Calculated properties

DD-r2SCAN gives the silver interstitial in Si-I (lowest-energy structure taken separately for each charge) a principal value of the isotropic elastic dipole tensor, P, for q = +1 and EF = E_VBM (positive = expansive) of 8.7 eV.